Simulation summary

HISS run on m-HfO2, Mg replacing Hf, spin magnetic moments of 0 and 1 μB in charge states 0 and -1, respectively (remark: one charge is never the lowest (negative U); this method missed its lab check) finished: acceptor level (0/-1) above Ev = 2.10 eV, acceptor level (0/-1) below Ec = 4.47 eV
HSE06 run on Ti-for-W substitution in a freestanding 2H-phase WSe2 monolayer (remark: such values missed their lab check) finished: donor level (+1/0) above Ev = -0.08 eV, donor level (+1/0) below Ec = 2.16 eV, defect level ε(+1/0) with respect to the vacuum level = -5.56 eV, acceptor level (0/-1) above Ev = 0.76 eV, acceptor level (0/-1) below Ec = 1.32 eV, defect level ε(0/-1) with respect to the vacuum level = -4.72 eV
r²SCAN+rVV10 + spin-orbit coupling run on Al-for-Mo substitution in a freestanding 2H-phase MoTe2 monolayer (remark: such values missed their lab check) finished: double acceptor level (-1/-2) above Ev = 1.17 eV, double acceptor level (-1/-2) below Ec = -0.14 eV, defect level ε(-1/-2) with respect to the vacuum level = -3.77 eV
r²SCAN+rVV10 run on N on S's site beside a vacancy of S across the layer in free-standing monolayer 2H-WS2 (remark: such values missed their lab check) finished: donor level (+1/0) above Ev = 0.62 eV, donor level (+1/0) below Ec = 1.35 eV, defect level ε(+1/0) with respect to the vacuum level = -5.33 eV, acceptor level (0/-1) above Ev = 1.50 eV, acceptor level (0/-1) below Ec = 0.48 eV, defect level ε(0/-1) with respect to the vacuum level = -4.46 eV